Relaxed structures from a DFT study of an O vacancy near the interface of HfO2/SiO2 on Si(001) (model 2)

They can include metastable forms and reference structures, such as a clean host or a free molecule. Learned potentials proposed many of the starting structures, and made any amorphous part.

A periodic cell (H4Hf33O129Si122, charge +1, net moment 1 μB), relaxed in r2SCAN:
288
Lattice="10.8885 0 0 0 10.8885 0 -0.2638 -0.329 39.0348" pbc="T T T"
O 7.966 7.931 0.245
O 2.636 2.535 0.315
O 2.763 8.026 0.256
Si 9.009 9.148 0.576
Si 1.522 1.407 0.723
Si 1.678 6.869 0.687
Si 7.336 1.623 0.759
Si 8.964 3.41 0.794
Si 3.765 3.61 0.813
Si 6.88 6.823 0.776
Si 3.862 9.154 0.761
Si 10.781 8.006 1.766
Si 5.444 2.473 1.958
Si 10.776 2.509 2.006
Si 8.052 5.203 2.003
Si 2.654 10.704 2.018
Si 2.669 5.259 2.082
Si 5.377 8 2.115
Si 8.107 10.724 2.086
Si 9.489 6.615 3.254
Si 1.231 9.317 3.283
Si 4.067 1.142 3.358
Si 9.533 1.114 3.432
Si 1.235 3.912 3.369
Si 6.694 3.885 3.39
Si 4.043 6.589 3.437
Si 6.711 9.395 3.436
Si 2.667 2.538 4.674
Si 8.105 2.513 4.703
Si 10.793 5.284 4.713
Si 2.613 7.973 4.68
Si 8.126 7.972 4.67
Si 5.375 5.226 4.784
Si -0.031 10.644 4.762
Si 5.35 10.708 4.797
Si 1.332 1.161 6.057
Si 6.742 1.187 6.095
Si 3.992 3.879 6.104
Si 9.443 3.896 6.064
Si 1.28 6.622 6.068
Si 6.761 6.617 6.062
Si 3.968 9.318 6.082
Si 9.458 9.31 6.091
Si 10.834 2.525 7.393
Si 2.634 5.265 7.434
Si 8.095 5.255 7.431
Si 5.362 7.958 7.411
Si 10.821 7.96 7.445
Si 2.647 10.695 7.449
Si 8.089 10.693 7.431
Si 5.388 2.541 7.452
Si 4.028 1.163 8.778
Si 9.462 1.18 8.766
Si 1.279 3.893 8.776
Si 6.742 3.917 8.813
Si 4.002 6.618 8.801
Si 9.453 6.603 8.791
Si 1.278 9.332 8.804
Si 6.722 9.316 8.772
Si 2.671 2.542 10.104
Si 8.147 2.569 10.148
Si 10.793 5.236 10.14
Si 8.087 7.962 10.137
Si 5.373 10.68 10.121
Si 10.766 10.671 10.132
Si 5.364 5.268 10.165
Si 2.649 7.99 10.175
Si 1.274 1.169 11.386
Si 6.772 1.157 11.413
Si 4.02 3.88 11.505
Si 1.238 6.607 11.484
Si 6.74 6.623 11.522
Si 9.408 9.317 11.533
Si 4.028 9.36 11.533
Si 9.48 3.925 11.586
Si 0.03 2.503 12.828
Si 5.448 2.48 12.78
Si 2.612 5.258 12.81
Si 2.592 10.759 12.784
Si 8.055 5.279 12.948
Si 10.75 7.929 12.888
Si 5.434 8.024 12.89
Si 8.047 10.725 12.858
Si 3.97 1.243 14.11
Si 9.502 1.167 14.133
Si 4.015 6.617 14.11
Si 1.266 9.351 14.121
Si 1.371 3.842 14.249
Si 6.725 3.801 14.256
Si 6.674 9.473 14.34
Si 9.346 6.678 14.383
Si 4.964 4.892 15.338
Si 3.391 3.117 15.435
Si 10.531 4.911 15.396
Si 2.821 8.161 15.381
Si 8.373 2.641 15.545
Si 10.657 10.529 15.468
Si 4.882 10.534 15.557
Si 8.286 8.453 15.715
O 9.418 3.837 15.922
O 3.883 9.285 15.93
O 9.534 9.461 16.045
H 0.417 0.278 16.647
O 2.099 7.442 16.649
O 0.431 5.317 16.741
H 5.264 5.236 16.758
O 8.033 1.86 16.936
O 5.068 0.402 17
O 3.805 2.72 17.003
O 7.561 8.307 17.198
Si 1.181 6.466 17.527
Si 4.653 1.687 17.912
O 0.014 7.368 18.188
Si 7.601 1.448 18.443
O 7.562 10.699 18.529
O 6.084 2.065 18.62
O 2.115 5.621 18.554
Si 7.575 9.089 18.624
O 3.577 1.484 19.138
O 3.898 7.417 19.076
O 4.175 9.954 19.391
O 8.659 2.03 19.531
O 6.331 8.516 19.527
O 8.886 8.59 19.452
Si 10.352 7.902 19.593
Si 3.075 6.17 19.71
Si 4.753 8.533 19.871
Si 3.642 0.323 20.225
O 4.178 5.139 20.243
O 0.584 8.775 20.295
O 9.981 6.594 20.547
O 10.494 3.795 20.565
O 6.788 5.781 20.741
Si 9.665 2.389 20.781
O 2.238 -0.141 20.943
O 2.034 6.561 20.924
O 10.744 1.137 20.965
Si 5.427 5.093 21.268
O 4.236 8.365 21.422
O 4.592 0.703 21.459
Hf 8.258 6.714 21.649
O 5.594 3.548 21.672
Hf 1.976 8.51 21.712
Hf 0.261 5.253 21.8
O 7.004 10.506 21.763
Si 1.023 0.536 21.896
O 8.8 2.436 22.164
O 9.097 8.68 22.255
Si 5.675 0.236 22.52
O 6.804 7.949 22.582
Si 7.669 9.347 22.689
O 0.683 10.019 22.686
O 9.177 5.438 22.761
O 5.081 5.744 22.78
O 1.676 1.586 22.892
O 0.573 7.349 22.969
O 0.016 3.76 23.077
O 2.072 5.03 23.141
O 6.051 1.504 23.479
O 2.909 8.204 23.534
Hf 5.406 3.569 23.609
Hf 4.918 7.732 23.598
O 5.332 9.977 23.642
Hf 9.118 3.357 23.884
Hf 10.391 8.844 23.986
Hf 1.652 3.182 24.092
O 8.001 9.953 24.161
O 3.708 2.801 24.317
O 7.2 4.006 24.275
Hf 1.985 6.565 24.472
O 8.959 7.689 24.906
Hf 6.647 0.419 25.236
O 8.269 1.88 25.223
O -0.1 2.421 25.181
O 3.841 6.546 25.174
O 6.164 7.497 25.214
O 0.654 5.288 25.378
O 0.014 10.272 25.382
O 0.661 7.867 25.62
O 5.25 4.342 25.901
O 9.149 4.484 25.86
O 2.062 3.39 26.104
Hf 9.948 6.363 26.108
Hf 9.796 0.863 26.238
O 5.843 1.939 26.231
Hf 7.532 8.605 26.31
Hf 3.914 2.716 26.446
Hf 7.219 3.59 26.4
O 5.685 10.012 26.392
O 8.193 10.551 26.556
Hf 5.237 6.258 26.723
Hf 0.24 3.778 26.953
Hf 1.131 9.45 27.085
O 3.269 0.926 27.192
O 3.019 8.877 27.279
O 7.031 5.296 27.442
O 9.046 7.725 27.415
O 9.681 2.417 27.609
O 6.346 7.773 27.734
O 0.032 0.111 27.884
O 10.671 5.602 27.872
Hf 4.502 10.204 28.099
O 3.84 6.213 28.172
O 7.265 2.819 28.333
O 3.752 3.399 28.323
O 1.092 2.766 28.476
O 0.781 8.125 28.524
O 6.455 10.191 29.017
Hf 2.76 1.718 29.169
Hf 9.901 7.223 29.243
Hf 2.778 7.696 29.182
O 4.647 0.96 29.339
Hf 10.41 1.585 29.329
O 2.441 10.385 29.332
Hf 7.057 4.573 29.46
O 4.466 8.659 29.543
Hf 6.62 1.294 29.585
Hf 6.43 8.137 29.726
O 8.687 0.68 29.771
O 8.775 5.634 29.753
Hf 4.172 4.684 29.908
O 5.92 6.194 30.08
O 8.514 8.506 30.052
O 5.651 3.194 30.299
O 2.683 6.003 30.43
O 1.208 1.242 30.493
O 2.839 3.147 30.81
O 10.395 3.006 30.913
O -0.173 6.59 30.983
O 1.987 8.283 31.04
O 10.491 10.102 31.307
Hf 1.664 10.231 31.265
Hf 8.551 10.23 31.311
O 7.82 3.929 31.363
O 6.966 1.16 31.53
Hf 9.621 4.866 31.499
O 6.632 9.053 31.635
Hf 1.275 2.783 31.95
Hf 1.586 6.533 32.049
O 4.899 4.746 32.139
O 3.479 10.384 32.212
Hf 6.203 2.957 32.299
O 0.704 4.653 32.423
O 4.858 7.475 32.712
O 1.241 0.827 32.928
O 4.727 1.767 33.017
Si 5.915 8.611 32.993
O 9.03 5.675 33.216
Si 4.527 5.913 33.205
Si 4.231 0.309 33.361
O 2.947 5.961 33.434
O 8.338 10.517 33.389
O 0.841 7.832 33.58
O 5.552 10.146 33.795
O 6.777 3.489 34.139
O 7.03 8.36 34.166
O 1.489 2.689 34.44
Si 7.315 9.951 34.446
Si 1.698 1.013 34.468
O 5.46 5.766 34.51
O 3.206 0.461 34.654
Si 9.228 5.439 34.773
O 10.137 4.095 34.996
Si 0.61 7.324 35.019
Si 6.464 4.672 35.163
O 10.119 6.682 35.436
O 0.765 0.404 35.636
Si 0.678 3.621 35.553
O 7.866 5.378 35.611
O 1.587 4.909 35.851
O 7.424 10.333 35.98
O 1.677 7.446 36.18
O 5.698 4.209 36.508
O 0.47 2.68 36.844
O 9.383 0.917 36.885
Si 2.098 6.018 36.925
Si 0.092 1.101 36.959
O 3.688 5.978 37.052
Si 8.179 -0.064 37.345
Si 4.863 5 37.63
O 8.875 9.592 38.147
O 7.062 0.708 38.222
O 1.194 5.816 38.244
O 0.683 0.49 38.322
H 9.04 3.424 38.419
O 4.115 3.865 38.467
O 5.863 5.909 38.492
H 4.235 9.403 38.581

A periodic cell (H4Hf33O129Si122), relaxed in r2SCAN:
288
Lattice="10.8885 0 0 0 10.8885 0 -0.2638 -0.329 39.0348" pbc="T T T"
O 2.828 8.062 0.244
O 2.709 2.613 0.312
O 8.08 7.947 0.271
Si 7.378 1.446 0.616
Si 1.766 6.862 0.569
Si 1.552 1.517 0.663
Si 8.958 3.337 0.709
Si 9.171 9.11 0.658
Si 3.93 9.184 0.722
Si 3.879 3.642 0.801
Si 6.972 6.84 0.753
Si 0.003 7.933 1.78
Si 5.526 2.402 1.882
Si 2.672 10.736 1.93
Si 10.794 2.539 1.984
Si 8.096 5.156 1.953
Si 2.734 5.276 2.033
Si 5.439 8.013 2.079
Si 8.188 10.694 2.096
Si 9.541 6.564 3.229
Si 1.3 9.32 3.245
Si 4.099 1.136 3.3
Si 6.739 3.841 3.337
Si 1.28 3.938 3.329
Si 9.582 1.127 3.42
Si 4.095 6.604 3.399
Si 6.762 9.388 3.424
Si 2.706 2.539 4.625
Si 8.174 7.945 4.638
Si 8.149 2.513 4.69
Si 5.416 5.206 4.727
Si 10.842 5.274 4.707
Si 2.673 7.987 4.657
Si 0.019 10.635 4.728
Si 5.38 10.706 4.761
Si 1.378 1.158 6.024
Si 1.327 6.633 6.043
Si 6.801 6.594 6.025
Si 6.773 1.183 6.067
Si 4.029 3.876 6.066
Si 9.488 3.888 6.054
Si 4.017 9.319 6.069
Si 9.501 9.3 6.058
Si -0.012 2.512 7.374
Si 5.42 2.539 7.426
Si 8.133 5.249 7.413
Si 2.673 5.263 7.405
Si 5.407 7.944 7.384
Si -0.029 7.96 7.426
Si 2.686 10.695 7.429
Si 8.124 10.682 7.399
Si 9.495 1.17 8.743
Si 6.759 9.307 8.749
Si 4.061 1.164 8.762
Si 1.316 3.89 8.753
Si 6.773 3.913 8.794
Si 4.038 6.613 8.78
Si 9.486 6.604 8.774
Si 1.312 9.335 8.787
Si 2.701 2.541 10.091
Si 8.177 2.561 10.128
Si -0.063 5.231 10.121
Si 8.118 7.959 10.126
Si 5.406 10.673 10.101
Si 10.795 10.667 10.119
Si 5.395 5.263 10.151
Si 2.68 7.986 10.156
Si 1.299 1.17 11.376
Si 6.801 1.152 11.399
Si 4.049 3.879 11.495
Si 1.266 6.605 11.469
Si 6.764 6.623 11.513
Si 9.435 9.316 11.524
Si 4.056 9.357 11.517
Si 9.507 3.922 11.57
Si 0.051 2.501 12.823
Si 5.475 2.474 12.771
Si 2.638 5.257 12.801
Si 2.619 10.755 12.771
Si 8.081 5.277 12.937
Si 10.774 7.923 12.876
Si 5.452 8.021 12.888
Si 8.07 10.724 12.853
Si 3.992 1.24 14.104
Si 9.52 1.168 14.135
Si 4.03 6.615 14.114
Si 1.288 9.348 14.109
Si 1.391 3.845 14.242
Si 6.75 3.799 14.247
Si 6.688 9.477 14.338
Si 9.366 6.679 14.377
Si 4.985 4.884 15.332
Si 3.405 3.113 15.43
Si 10.555 4.917 15.396
Si 2.828 8.158 15.387
Si 10.677 10.522 15.46
Si 8.392 2.646 15.552
Si 4.891 10.535 15.564
Si 8.297 8.457 15.713
O 9.444 3.84 15.92
O 3.896 9.28 15.928
O 9.553 9.457 16.039
H 0.442 0.267 16.639
O 0.451 5.329 16.742
O 2.089 7.463 16.66
H 5.288 5.223 16.752
O 5.052 0.398 17.014
O 8.042 1.886 16.952
O 3.793 2.712 17.002
O 7.561 8.323 17.192
Si 1.181 6.48 17.546
Si 4.64 1.688 17.924
O 0.005 7.361 18.218
Si 7.595 1.464 18.455
O 7.554 10.715 18.521
O 6.073 2.075 18.619
O 2.117 5.645 18.576
Si 7.564 9.103 18.623
O 3.866 7.464 19.111
O 3.57 1.506 19.159
O 8.88 8.615 19.44
O 4.162 9.988 19.439
O 6.312 8.535 19.517
O 8.631 2.045 19.562
Si 10.332 7.911 19.617
Si 3.054 6.21 19.747
Si 4.743 8.564 19.907
Si 3.612 0.355 20.263
O 4.164 5.189 20.28
O 0.561 8.796 20.308
O 10.448 3.83 20.589
O 9.947 6.612 20.579
Si 9.625 2.424 20.823
O 6.771 5.816 20.796
O 2.2 -0.094 20.972
O 10.706 1.175 21.013
O 2.005 6.595 20.951
Si 5.404 5.133 21.316
O 4.55 0.729 21.51
O 4.247 8.392 21.463
O 5.551 3.584 21.708
Hf 8.246 6.736 21.718
O 6.96 10.507 21.723
Hf 0.232 5.271 21.844
Hf 1.926 8.542 21.754
Si 0.989 0.576 21.943
O 8.75 2.481 22.198
O 9.095 8.678 22.238
Si 5.674 0.261 22.528
O 6.81 7.998 22.649
Si 7.693 9.398 22.669
O 0.647 10.05 22.715
O 9.176 5.473 22.837
O 5.058 5.789 22.82
O 1.635 1.618 22.947
O 0.544 7.4 22.996
O -0.021 3.748 23.086
O 2.019 5.061 23.158
O 6.069 1.53 23.471
Hf 5.375 3.549 23.648
Hf 4.899 7.748 23.627
O 2.897 8.239 23.558
O 5.378 10.026 23.694
Hf 9.091 3.377 23.934
Hf 1.605 3.23 24.145
Hf 10.342 8.911 24.063
O 8.129 10.104 24.061
O 3.656 2.8 24.335
O 7.169 4.024 24.299
Hf 1.925 6.61 24.497
O 8.914 7.766 24.987
Hf 6.655 0.402 25.228
O -0.148 2.458 25.233
O 3.79 6.56 25.183
O 8.234 1.896 25.269
O 6.124 7.51 25.277
O 0.606 5.277 25.368
O 0.057 10.318 25.44
O 0.62 7.884 25.634
O 5.187 4.346 25.882
O 9.071 4.519 25.937
Hf 9.933 6.385 26.136
O 5.799 1.939 26.172
O 2.031 3.413 26.159
Hf 9.763 0.874 26.287
Hf 7.149 3.587 26.417
O 5.68 10.018 26.431
Hf 3.871 2.694 26.458
Hf 7.436 8.577 26.451
O 8.175 10.506 26.536
Hf 5.139 6.26 26.743
Hf 0.195 3.758 27.033
O 3.234 0.888 27.167
Hf 1.187 9.54 27.18
O 3.044 8.756 27.283
O 6.831 5.232 27.533
O 8.912 7.611 27.489
O 9.656 2.383 27.682
O 6.204 7.754 27.836
O -0.051 0.085 27.914
O 10.697 5.619 27.887
Hf 4.464 10.115 28.118
O 3.781 6.096 28.212
O 7.195 2.786 28.337
O 3.804 3.368 28.362
O 1.066 2.705 28.497
O 0.708 8.126 28.497
O 6.382 10.083 29.088
Hf 2.73 1.684 29.17
Hf 2.691 7.607 29.177
O 2.28 10.338 29.16
O 4.595 0.874 29.34
Hf 9.864 7.227 29.283
Hf 10.344 1.42 29.438
Hf 7.118 4.511 29.521
Hf 6.572 1.255 29.611
O 4.348 8.601 29.613
O 8.532 0.65 29.654
O 8.809 5.539 29.714
Hf 6.29 8.094 29.878
Hf 4.047 4.629 30.019
O 5.838 6.002 29.992
O 8.399 8.418 30.129
O 5.647 3.164 30.298
O 1.248 1.254 30.498
O 2.654 5.973 30.494
O 2.812 3.156 30.818
O 10.331 2.943 30.948
O 10.373 10.352 30.895
O 10.666 6.628 31.005
O 1.926 8.27 30.973
Hf 1.497 10.205 31.206
Hf 8.417 10.183 31.35
O 7.824 3.883 31.367
Hf 9.622 4.872 31.525
O 7.02 1.084 31.572
O 6.531 9.142 31.709
O 3.216 -0.148 32.001
Hf 1.189 2.784 31.957
O 4.89 4.683 32.128
Hf 1.528 6.604 32.179
Hf 6.189 2.911 32.353
O 0.661 4.685 32.365
O 4.949 7.412 32.58
O 0.895 0.854 32.894
O 4.784 1.704 33.046
O 8.929 5.745 33.133
Si 5.783 8.711 33.101
Si 4.557 5.912 33.16
Si 4.019 0.329 33.31
O 8.785 9.754 33.298
O 2.979 5.943 33.38
O 0.997 8.022 33.493
O 4.937 9.938 33.736
O 6.832 3.501 34.124
O 6.863 8.263 34.211
O 1.151 2.839 34.283
Si 1.409 1.143 34.395
O 2.941 0.676 34.52
O 5.467 5.735 34.47
Si 8.312 8.899 34.6
Si 9.154 5.992 34.7
O 9.287 7.611 34.974
Si 1.168 8.533 35.04
Si 6.525 4.703 35.136
O 10.473 5.086 35.108
Si 0.644 3.924 35.489
O 0.538 0.663 35.63
O 7.898 5.457 35.562
O 1.766 7.256 35.89
O 8.071 9.819 35.934
O 2.002 4.609 35.971
O 5.787 4.237 36.496
O 0.047 2.976 36.66
Si 2.23 6.002 36.768
Si -0.092 1.381 36.929
O 9.243 1.01 37.011
O 3.816 6.075 37.068
Si 8.352 -0.301 37.327
Si 4.961 5.063 37.603
O 1.291 5.89 38.111
O 7.073 0.32 38.163
O 0.666 0.82 38.233
O 9.204 9.582 38.293
H 9.086 3.441 38.379
O 6.003 5.955 38.443
O 4.249 3.937 38.492
H 4.319 9.426 38.55

A periodic cell (H4Hf33O129Si122, charge +2), relaxed in r2SCAN:
288
Lattice="10.8885 0 0 0 10.8885 0 -0.2638 -0.329 39.0348" pbc="T T T"
O 2.785 7.887 0.211
O 8.019 7.946 0.216
O 2.701 2.558 0.376
Si 1.585 1.42 0.734
Si 6.918 6.826 0.715
Si 3.853 9.069 0.724
Si 9.095 9.11 0.655
Si 7.367 1.552 0.762
Si 8.982 3.368 0.79
Si 1.694 6.763 0.765
Si 3.832 3.607 0.91
Si 10.82 7.939 1.829
Si 5.493 2.412 1.99
Si 10.802 2.48 2.01
Si 8.059 5.177 1.969
Si 2.672 10.647 1.986
Si 5.402 7.964 2.087
Si 8.142 10.682 2.128
Si 2.709 5.214 2.181
Si 9.492 6.557 3.274
Si 1.268 9.286 3.304
Si 4.085 1.079 3.355
Si 1.244 3.863 3.411
Si 6.731 3.858 3.394
Si 6.722 9.352 3.442
Si 9.566 1.092 3.452
Si 4.092 6.58 3.469
Si 2.691 2.484 4.685
Si 8.14 2.496 4.718
Si 10.804 5.245 4.74
Si 8.139 7.933 4.68
Si 2.652 7.957 4.706
Si 5.411 5.193 4.798
Si -0.003 10.615 4.777
Si 5.369 10.667 4.809
Si 1.358 1.125 6.08
Si 6.765 1.162 6.094
Si 4.015 3.844 6.105
Si 9.466 3.865 6.097
Si 1.303 6.597 6.074
Si 6.787 6.584 6.084
Si 3.995 9.294 6.114
Si 9.477 9.279 6.095
Si -0.027 2.495 7.413
Si 2.658 5.236 7.436
Si 5.389 7.928 7.43
Si 8.112 10.669 7.434
Si 5.412 2.515 7.457
Si 8.119 5.23 7.455
Si -0.044 7.937 7.453
Si 2.672 10.67 7.475
Si 4.053 1.146 8.792
Si 9.482 1.153 8.777
Si 1.304 3.872 8.787
Si 6.76 3.893 8.827
Si 4.021 6.591 8.811
Si 9.479 6.584 8.804
Si 1.297 9.309 8.819
Si 6.748 9.296 8.781
Si 2.696 2.526 10.116
Si -0.07 5.217 10.15
Si 8.114 7.947 10.146
Si 5.399 10.661 10.13
Si 10.787 10.652 10.146
Si 8.169 2.548 10.157
Si 5.384 5.247 10.176
Si 2.67 7.967 10.184
Si 6.795 1.139 11.422
Si 1.294 1.158 11.396
Si 4.04 3.864 11.519
Si 1.259 6.59 11.494
Si 6.761 6.61 11.525
Si 4.049 9.344 11.537
Si 9.43 9.301 11.546
Si 9.502 3.909 11.593
Si 0.053 2.495 12.84
Si 5.471 2.464 12.787
Si 2.634 5.247 12.821
Si 2.614 10.744 12.788
Si 10.773 7.914 12.897
Si 5.459 8.014 12.894
Si 8.07 10.712 12.869
Si 8.076 5.268 12.95
Si 3.987 1.234 14.115
Si 9.525 1.157 14.142
Si 4.041 6.61 14.112
Si 1.286 9.342 14.127
Si 1.387 3.842 14.264
Si 6.745 3.792 14.256
Si 6.689 9.469 14.348
Si 9.361 6.669 14.388
Si 4.986 4.884 15.338
Si 3.406 3.116 15.428
Si 10.543 4.909 15.412
Si 2.847 8.155 15.377
Si 8.391 2.636 15.541
Si 10.678 10.519 15.477
Si 4.896 10.531 15.568
Si 8.303 8.45 15.716
O 9.437 3.827 15.933
O 3.902 9.278 15.945
O 9.552 9.454 16.056
O 2.129 7.424 16.645
H 0.44 0.264 16.658
H 5.283 5.222 16.762
O 0.41 5.333 16.775
O 8.039 1.861 16.935
O 5.074 0.399 17.018
O 3.812 2.723 17
O 7.579 8.314 17.208
Si 1.183 6.486 17.525
Si 4.661 1.698 17.909
O 0.039 7.431 18.178
Si 7.606 1.463 18.439
O 7.585 10.714 18.546
O 6.089 2.074 18.625
O 2.096 5.655 18.587
Si 7.583 9.105 18.622
O 3.586 1.523 19.148
O 3.883 7.474 19.099
O 4.195 9.998 19.43
O 8.651 2.066 19.534
O 6.339 8.54 19.533
O 8.876 8.588 19.481
Si 10.369 7.946 19.581
Si 3.068 6.219 19.721
Si 4.768 8.572 19.886
Si 3.649 0.374 20.24
O 4.174 5.19 20.253
O 0.581 8.83 20.303
O 10.014 6.63 20.534
O 10.5 3.829 20.566
O 6.788 5.855 20.729
Si 9.66 2.427 20.77
O 2.037 6.618 20.945
O 2.24 -0.097 20.951
O 10.731 1.171 20.959
Si 5.438 5.151 21.253
O 4.272 8.401 21.448
O 4.575 0.759 21.495
Hf 8.271 6.795 21.608
O 5.619 3.607 21.659
Hf 1.974 8.57 21.711
O 7.004 10.563 21.74
Hf 0.261 5.301 21.769
Si 1.02 0.591 21.886
O 8.806 2.49 22.166
O 9.127 8.734 22.251
Si 5.695 0.304 22.517
O 6.833 8.026 22.597
O 9.161 5.509 22.74
Si 7.707 9.425 22.669
O 0.688 10.086 22.702
O 5.095 5.795 22.776
O 1.663 1.662 22.864
O 0.577 7.425 22.981
O 0.003 3.843 23.084
O 2.079 5.083 23.139
O 6.079 1.572 23.476
O 2.927 8.267 23.535
Hf 5.398 3.627 23.588
Hf 4.928 7.778 23.568
O 5.386 10.059 23.675
Hf 9.105 3.429 23.865
Hf 10.405 8.928 24.004
Hf 1.648 3.246 24.067
O 8.082 10.084 24.109
O 3.711 2.812 24.294
O 7.183 4.059 24.291
Hf 1.969 6.634 24.456
O 8.951 7.799 24.944
O 3.832 6.578 25.149
Hf 6.664 0.446 25.207
O 8.255 1.933 25.223
O -0.114 2.489 25.162
O 6.161 7.529 25.229
O 0.652 5.334 25.367
O 0.082 10.342 25.422
O 0.658 7.923 25.627
O 5.217 4.357 25.871
O 9.112 4.578 25.88
O 2.069 3.428 26.087
Hf 9.959 6.446 26.087
Hf 9.794 0.909 26.206
O 5.847 1.948 26.257
Hf 3.906 2.711 26.394
Hf 7.198 3.605 26.389
Hf 7.497 8.626 26.358
O 5.701 10.039 26.406
O 8.2 10.568 26.541
Hf 5.179 6.287 26.681
Hf 0.238 3.843 26.911
O 3.215 0.901 27.131
Hf 1.19 9.581 27.16
O 3.048 8.794 27.271
O 8.952 7.663 27.447
O 6.858 5.24 27.522
O 9.659 2.502 27.551
O 6.256 7.785 27.765
O -0.025 0.195 27.892
O -0.187 5.67 27.863
Hf 4.49 10.147 28.063
O 3.814 6.143 28.18
O 3.784 3.382 28.309
O 1.079 2.822 28.438
O 7.299 2.813 28.36
O 0.741 8.175 28.521
Hf 2.701 1.697 29.095
O 6.421 10.131 29.072
O 2.28 10.352 29.142
Hf 9.905 7.204 29.226
Hf 2.727 7.637 29.158
O 4.588 0.915 29.289
Hf 10.322 1.688 29.275
Hf 7.132 4.539 29.502
Hf 6.569 1.277 29.55
O 4.385 8.636 29.578
O 8.651 0.675 29.717
O 8.822 5.548 29.731
Hf 6.334 8.085 29.767
Hf 4.05 4.643 29.929
O 5.833 6.032 29.956
O 8.416 8.419 30.013
O 5.633 3.209 30.227
O 1.124 1.259 30.405
O 2.616 5.948 30.422
O 2.796 3.139 30.753
O 10.332 3.054 30.885
O 10.651 6.632 31.019
O 1.976 8.266 31.039
Hf 1.5 10.216 31.102
O 10.396 9.977 31.209
Hf 8.467 10.173 31.196
O 7.791 3.937 31.398
O 6.927 1.137 31.488
Hf 9.589 4.911 31.57
O 6.631 9.057 31.661
Hf 1.197 2.796 31.893
O 3.213 -0.211 31.957
O 4.875 4.701 32.086
Hf 1.534 6.562 32.108
Hf 6.138 2.921 32.289
O 0.654 4.666 32.415
O 4.972 7.407 32.629
O 0.963 0.943 32.885
O 4.665 1.756 32.959
Si 5.817 8.709 33.013
Si 4.032 0.322 33.227
O 8.916 5.748 33.244
Si 4.551 5.892 33.15
O 8.54 10.372 33.334
O 2.977 5.944 33.357
O 5.091 10.022 33.625
O 0.81 7.501 33.768
O 6.715 3.417 34.124
O 6.931 8.432 34.222
Si 1.527 1.117 34.391
O 1.464 2.823 34.392
O 3.001 0.505 34.502
O 5.424 5.699 34.483
Si 7.825 9.709 34.538
Si 9.11 5.468 34.802
O 10.041 4.107 34.911
Si 6.385 4.587 35.162
Si 0.623 6.928 35.211
Si 0.606 3.745 35.469
O 9.964 6.663 35.543
O 0.62 0.581 35.599
O 7.762 5.308 35.636
O 1.322 5.253 35.714
O 7.875 10.159 36.029
O 1.554 7.512 36.395
O 5.614 4.129 36.5
O 0.521 2.87 36.818
Si 0.13 1.279 36.991
O 3.645 5.876 36.999
O 9.422 1.082 37.07
Si 2.084 6.118 37.073
Si 8.37 -0.078 37.47
Si 4.873 4.987 37.642
O 7.104 0.571 38.228
O 0.819 0.613 38.267
O 1.209 5.647 38.328
O 9.113 9.628 38.283
H 9.062 3.411 38.424
O 5.9 5.971 38.386
H 4.199 9.299 38.522
O 4.188 3.922 38.594
